* amorphous SiO2 with a methylated surface, used as a model of SiOCH, having 2.8 Si-CH3 and 1.4 OH per square nanometer, dicobalt hexacarbonyl tert-butylacetylene adsorbed, surface cell area 1.45 nm²: r2SCAN+rVV10 (remark: one patch of a glass that a learned potential made; the slab may have a lower form) shortest adsorbate–surface Co–H distance (Co of the adsorbate, H of the surface) 2.62 Å, net Bader charge on the adsorbed molecule 0.02 e